| formula | system | theory | remark | quadrupole coupling C_Q of ¹⁷O [MHz] |
|---|---|---|---|---|
| glassy InGaZnO4 | O atom (bonded to 1 Ga and 2 Zn at 1.87 to 1.91 Å), defect-free quenched configuration #2 | HSE06 on r²SCAN geometries | such values missed their lab check; a learned potential made the glass | 5.09 |